crystal; symmetry; system; theory; result
CoIr (10-11) surface; P-3m1; 8.8 Å slab; PBEsol; "mean nearest-neighbor separation 2.424 Å; geometric slab thickness excluding atomic radii 7.913 Å; shortest interatomic distance d_min 2.269 Å"
SSeSi; Cmmm; As-for-Se substitution (AsSe), 1 out of 16; PBEsol+SOC; "total magnetic moment per cell 0.998 μ_B; maximum local spin moment 0.344 μ_B; magnitude of the largest atomic orbital magnetic moment 0.013 μ_B"